Computed values

Calculations on trigonal Ca2MgO8RaSi2 [P-3] with r2SCAN yield an average Ra Bader charge of 1.64 e, an average Ca Bader charge of 1.61 e, an average Mg Bader charge of 1.77 e, an average Si Bader charge of 3.29 e and an average O Bader charge of -1.65 e.
Calculations on orthorhombic BiLa3Ru [Pnma] with r2SCAN+rVV10 yield a Fermi-level density of states g(EF) in the presence of SOC of 0.58 per eV per atom.